* tetragonal Eu$_5$As$_2$Te [I4/mcm]: DFT-PBE volume 29.9 Å³ per atom